PbAlAgS4 in C2; DFT-HSE06; mean distance from the Pb site to its 4 nearest neighbours: 2.526 Å
Zn2PbMgSe2S2 in Cm; DFT-PBEsol; mean distance from the Pb site to its 4 nearest neighbours: 2.810 Å